Calculated properties

Formula  Space group  System  Functional  Remark  Result
BaCa2F6  P-3m1  -  GLLB-SC  doubtful  hole eff. mass (directional harmonic avg.) 2.825 mₑ
K5AgSe3  P-62m  -  PBEsol  without LO-TO splitting  highest phonon wavenumber at q = 0 (without LO–TO splitting) 173 1/cm
ordered Ga0.5Al1.5O3  R3  (0001) plane strained biaxially by +2.4%  PBE  -  cell parameter a 4.989 angstrom; c-axis lattice parameter 13.08 angstrom; mass per unit volume 4.357 g/cc; average distance from each atom to its closest neighbor 1.915 angstrom; shortest center-to-vertex distance in the Ga coordination polyhedron 1.956 angstrom; longest Ga bond length in the first coordination shell 2.145 angstrom
GeHf2N4  P21/m  -  PBEsol  -  static k value 15